First-principles data

Crystal & Space group & Method & Result & measured \\
\hline
ordered Hg$_{0.5}$Cd$_{0.5}$Br$_2$ & P$\bar{4}$m2 & r²SCAN+rVV10 & splitting of the top two valence bands 0.00 eV & - \\
Ag3NiSb3S8 & R-3m & DFT (r2SCAN) & electric field gradient V$_{zz}$ at Ag 1.39 ×10²¹ V/m²; asymmetry parameter η of the Ag EFG tensor 0.36; electric field gradient V$_{zz}$ at Ni -0.15 ×10²¹ V/m²; asymmetry parameter η of the Ni EFG tensor 0.32; abs(C$_Q$) for Ni 0.604 MHz; highest NQR transition frequency for Ni 0.307 MHz & - \\
Na$_3$TaSe$_2$S$_2$ & Fmm2 & r²SCAN + SOC & SOC-induced valence-band spin splitting 0.00 meV; α (VB spin splitting) 0.05 eV Å; spin splitting Δ$_{CB}$ 6 meV; spin-splitting strength α in the conduction band 0.12 eV Å & - \\
GeTeSe & P1 & r²SCAN+rVV10 & modulus of rigidity (G) 9.9 GPa; E-modulus 25.8 GPa; Poisson's ratio (μ) 0.31; ρ 4.99 g/cm³; bulk modulus (K) 19.6 GPa; universal anisotropy index A^U 6.8 & GeTeSe (β): density = 5.2 g/cm³ (after shock compression) \\
Ba(BF4)3 & P63/m & DFT (r2SCAN) & net magnetization 0.06 μB per atom & - \\
PdCu5Au6 & Cmmm & DFT (r2SCAN) & mean net atomic charge of Pd from Bader analysis -0.04 e; mean net atomic charge of Cu from Bader analysis 0.37 e; mean net atomic charge of Au from Bader analysis -0.30 e & - \\
Rh$_2$Si & Fm$\bar{3}$m & DFT (r2SCAN) & average Bader volume of Rh 17.2 Å3; average Bader volume of Si 8.9 Å3 & - \\
LaAl$_{12}$ & I4/mmm & DFT (r2SCAN) & volume-normalized absorption cross section of a small nanosphere in water (400–700 nm) 5.1 μm²/μm³; volume-normalized absorption cross section of a small nanosphere in water (700–1350 nm) 1.3 μm²/μm³ & - \\
EuFe2Si2 & I4/mmm & DFT (r2SCAN) & number of 3p electrons per silicon atom in filled states 3.0; E$_F$-referenced center of mass of the occupied Si 3p partial DOS -3.15 eV & - \\
Ca$_2$Ni$_3$PtAs$_4$ & P$\bar{4}$m2 & DFT (r2SCAN) & volume-normalized absorption cross section of a small nanosphere in water (400–700 nm) 25 μm²/μm³; volume-normalized absorption cross section of a small nanosphere in water (700–1350 nm) 5.6 μm²/μm³ & - \\
NASICON-type KZr$_2$(PO$_4$)$_3$ & - & DFT (r2SCAN) & slope of E$_g$ versus pressure 38.1 meV/GPa; computed ∂E$_g$/∂(ln V) -4.74 eV; computed dE_g^dir/d ln V -4.77 eV; bulk modulus (K) 125 GPa & - \\
MgHfCo$_4$ & F$\bar{4}$3m & DFT (r2SCAN) & site-projected magnetic moment of Mg -0.07 μ_B; site-projected magnetic moment of Hf -0.35 μ_B; site-projected magnetic moment of Co 1.64 μ_B & - \\
Rb2Mg2BiAs & P4mm & r²SCAN+rVV10 & mean net atomic charge of Rb from Bader analysis 0.72 e; mean net atomic charge of Mg from Bader analysis 1.54 e; mean net atomic charge of Bi from Bader analysis -2.21 e; mean net atomic charge of As from Bader analysis -2.30 e & - \\
Ti$_2$NbMn & P4/mmm & DFT (r2SCAN) & electric field gradient V$_{zz}$ at Ti 0.54 ×10²¹ V/m²; asymmetry parameter η of the Ti EFG tensor 0.00; abs(C$_Q$) for Ti 3.21 MHz; highest NQR transition frequency for Ti 0.689 MHz; electric field gradient V$_{zz}$ at Nb -3.29 ×10²¹ V/m²; asymmetry parameter η of the Nb EFG tensor 0.00 & - \\
MnIr3 & Pmmm & DFT (r2SCAN) & plasma frequency ω$_p$ 4.79 eV; root mean square (RMS) electron velocity on the Fermi surface 4.15 ×10⁵ m/s; electrical resistivity times electron MFP 9.57 ×10⁻¹⁶ Ω m²; minimum plasma frequency 3.27 eV; Drude plasma energy (maximum over directions) 5.78 eV; ρλ product along the best axis 7.20 ×10⁻¹⁶ Ω m² & - \\
FeTi$_2$O$_2$(PO$_4$)$_2$ & P2$_1$/c & r²SCAN+U & electron mass parallel to the b-axis 4.4 m_0; effective electron mass at 16° to the ab-plane normal 7.6 m_0; effective mass m$_n$* for electrons 16° away from the a axis 17 m_0 & - \\